crystal; symmetry; case; theory; remark; result
clean Si(001)-(2×1) surface; -; band of the antisymmetric Si-H stretch of SiH3 bonded to Si (one mode per cell) at the reacting site after the step Si2H6(g) → Si2H5* + H* (at the two atoms of one dimer (bare Si and bare C)), 2.4 nm² surface cell; rev-vdW-DF2; the product may have lower forms; harm. freq. 2145 1/cm
α-cristobalite SiO2(101) surface with 4.9 single silanol groups per nm²; -; "band of the Hf-N stretch of N bonded to two C and Hf (mixed with the rock of CH3 bonded to N; one mode per cell) at the reacting site after the step O-H* + HfCp(NMe2)3 → O-Hf(C5H5)(NMe2)2* + HNMe2, 1.6 nm² surface cell"; rev-vdW-DF2; "such values missed their lab check in r2SCAN+rVV10; the product may have lower forms"; harm. freq. 532 1/cm
HfO2; Pca21; C on O's site next to Ti on Hf's site, charge -2, at a 4-fold site of O, C1 symmetry, local vibrational mode: the only one, mainly a stretch of Ti-C; RPBE at r2SCAN's lattice; its lab check passed, but had no case like this; harm. freq. 884 1/cm
β-Si3N4(0001) functionalized with NH2 at 6.0/nm² and NH at 6.0/nm²; -; "band of the rock of NH2 bonded to Si (the 2nd highest in wavenumber of 3 such; one mode per cell) at the reacting site after the step N-H* + Hf(NEtMe)4 → N-Hf(NEtMe)3* + HNEtMe, 1.5 nm² surface cell"; r2SCAN+rVV10; "such values missed their lab check in r2SCAN+rVV10; the product may have lower forms; less sure, as it couples to atoms that were held"; "harm. freq. 854 1/cm; harmonic wavenumber with deuterium substituted for hydrogen 637 1/cm"
4H-SiC; -; P–N complex (P_C–N_i), 4H polytype, charge 0, C1 symmetry, local vibrational mode: the 2nd highest of 2 found about its light atoms; HSE06 at r2SCAN's lattice; may lie within the host's longitudinal optical band; harm. freq. 995 1/cm